Within r2SCAN+rVV10, ordered ZnSe₀.₂S₀.₈ (I4̄, #82) is found to have a modulus of rigidity (G) of 34 GPa and a tensile modulus of 89 GPa.

MnFeAl (Pmmm, #47) was studied in r2SCAN, where its modulus of rigidity (G) equals 72 GPa and its tensile modulus equals 180 GPa.

Within r2SCAN+rVV10, MgGeTeO₆ (P4₂nm, #102) is found to have a modulus of rigidity (G) of 119 GPa and a tensile modulus of 298 GPa.

YTiSi (P4/nmm, #129) was studied in r2SCAN+rVV10, where its modulus of rigidity (G) equals 61 GPa and its tensile modulus equals 151 GPa.

Within r2SCAN+rVV10, zinc-blende Sn₀.₅Ge₀.₅ is found to have a modulus of rigidity (G) of 36 GPa and a tensile modulus of 89 GPa.

Pr₂Pt₆Ga (C2/m, #12) was studied in r2SCAN, where its modulus of rigidity (G) equals 52 GPa and its tensile modulus equals 140 GPa.

Ti₅CO₂N₂ (R3̄m, #166) was studied in r2SCAN, where its modulus of rigidity (G) equals 138 GPa and its tensile modulus equals 348 GPa.

Ca₂CuAg (Amm2, #38) was studied in r2SCAN, where its modulus of rigidity (G) equals 18 GPa and its tensile modulus equals 46 GPa.

Within r2SCAN, Ca₂₃PdHf₄O₃₂ (Cmmm, #65) is found to have a modulus of rigidity (G) of 73 GPa and a tensile modulus of 179 GPa.

HfTi₂O (Cmmm, #65) was studied in r2SCAN+rVV10, where its modulus of rigidity (G) equals 110 GPa and its tensile modulus equals 270 GPa.

Li2MnTeO6 (R3) was studied in r2SCAN+U, where its modulus of rigidity (G) equals 118 GPa and its tensile modulus equals 283 GPa.

Within r2SCAN, BaNd₂Mn₂O₇ (I4/mmm, #139) is found to have a modulus of rigidity (G) of 81 GPa and a tensile modulus of 208 GPa.

Within r2SCAN, LiSrN (P4₂/mmc, #131) is found to have a modulus of rigidity (G) of 29 GPa and a tensile modulus of 76 GPa.

Within r2SCAN+U+rVV10, HgNi₂O₄ (I4₁/amd, #141) is found to have a modulus of rigidity (G) of 35 GPa and a tensile modulus of 97 GPa.

Within r2SCAN, PrPt₃P (P4/nmm, #129) is found to have a modulus of rigidity (G) of 68 GPa and a tensile modulus of 179 GPa.

Within r2SCAN+U, manganese(II) antimonate (P321, #150) is found to have a modulus of rigidity (G) of 71 GPa and a tensile modulus of 186 GPa.

Zr₃Ni₂Zn₉ (Immm, #71) was studied in r2SCAN, where its modulus of rigidity (G) equals 33 GPa and its tensile modulus equals 92 GPa.

ordered Hf₀.₂₅Zr₀.₇₅C (Pm3̄m, #221) was studied in PBEsol, where its modulus of rigidity (G) equals 175 GPa and its tensile modulus equals 423 GPa.

Al2SeO6 (Pnnm) was studied in r2SCAN+rVV10, where its modulus of rigidity (G) equals 120 GPa and its tensile modulus equals 295 GPa.

Within r2SCAN+rVV10, Sr₂V₃O₉ (Cc, #9) is found to have a modulus of rigidity (G) of 39 GPa and a tensile modulus of 102 GPa.

SnSb₃ (R3̄m, #166) was studied in r2SCAN, where its modulus of rigidity (G) equals 18 GPa and its tensile modulus equals 46 GPa.

Hf7Zn6 (I4/mmm) was studied in r2SCAN, where its modulus of rigidity (G) equals 59 GPa and its tensile modulus equals 152 GPa.

LiIn₅O₈ (F4̄3m, #216) was studied in r2SCAN+rVV10, where its modulus of rigidity (G) equals 53 GPa and its tensile modulus equals 140 GPa.

Within r2SCAN, BaMnB₂O₅ (P2₁/c, #14) is found to have a modulus of rigidity (G) of 34 GPa and a tensile modulus of 89 GPa.